Task: estimate the r2SCAN meta-GGA result for Pr$_7$P$_5$Te (space group Cmcm, orthorhombic) (remark: 4f moments left out; the magnetic order is undecided).
Answer: net spin moment 0.05 μ_B/atom

Q: What does r²SCAN+U give for the neutral point defect V$_{O}$ in BaMn(CO$_3$)F$_2$ (space group P6$_3$/m, hexagonal)?
A: The total magnetic moment change ΔM upon vacancy formation is 0.00 Bohr magnetons.